Computed values

SCAN predicts that SiSn (No. 51) (-2.4% isotropic strain within the (001) plane) (remark: doubtful) has a lowest optical phonon at the zone centre (negative if imaginary) of 80.75 cm⁻¹. AM05 gives hexagonal-diamond Ge (P63/mmc) (+1.6% uniaxial strain along [11-20]) a lowest optical phonon at the zone centre (negative if imaginary) of 50.11 cm⁻¹. PBE gives gallium phosphide (No. 166) (-1.6% isotropic strain within the (101̄0) plane) a lowest optical phonon at the zone centre (negative if imaginary) of 67.57 cm⁻¹. MACE-MPA-0 (machine-learned potential) gives La₂ScAlO₆ (No. 123) a lowest optical phonon at the zone centre (negative if imaginary) of -94.83 cm⁻¹. PET-OMAD-S (machine-learned potential) gives Al₃InP₄ (No. 215) (uniaxially strained by -0.5% along [001]) a lowest optical phonon at the zone centre (negative if imaginary) of 82.40 cm⁻¹. PBEsol predicts that NbW₅ (No. 65) has a lowest optical phonon at the zone centre (negative if imaginary) of 63.08 cm⁻¹. PBEsol gives tetragonal lanthanum oxyfluoride a lowest optical phonon at the zone centre (negative if imaginary) of 125.5 cm⁻¹, a mean electronic relative permittivity of 3.642, a long-wavelength refractive index (mean over directions) of 1.909 and a birefringence (extraordinary less ordinary index) of -0.114. PBE predicts that Cu₂InGaO₄ (No. 164) (+1.2% isotropic strain within the (0001) plane) has a lowest optical phonon at the zone centre (negative if imaginary) of 43.38 cm⁻¹. PBE predicts that trigonal Se (P3121) has a lowest optical phonon at the zone centre (negative if imaginary) of 91.37 cm⁻¹. MACE-MPA-0 (machine-learned potential) predicts that ZrNbO4 (Pmc21) has a lowest optical phonon at the zone centre (negative if imaginary) of 77.53 cm⁻¹. MACE-MPA-0+D3(BJ) (machine-learned potential) gives Ba₂ZrPbO₆ (No. 123) a lowest optical phonon at the zone centre (negative if imaginary) of -64.56 cm⁻¹. PBEsol predicts that TaNbN₂ (No. 8) has a lowest optical phonon at the zone centre (negative if imaginary) of 169.3 cm⁻¹.